Crystal, Case, Method, Remark, Log10 of the rate constant of the reaction from the adsorbed state in s⁻¹ (250 °C)
amorphous HfO2 with 6.7 OH per nm², "reaction Hf(NMe2)4 → HfC8H24N4(H)* (in which the surface's O-H bond parts, with what it took from the surface in brackets; Hf(NMe2)4 = tetrakis(dimethylamido)hafnium) at a full inhibitor layer of benzenethiol (bound by PhSH + OH* → C6H5S* + H2O; 4.2 per nm²), less one molecule per cell,, 1.19 nm² cell, gas at 10 Pa", transition-state theory on rev-vdW-DF2//r²SCAN+rVV10, not checked against measurements; an unconfirmed saddle; one patch of a glass that a learned potential made; with estimated vibrations, 7.9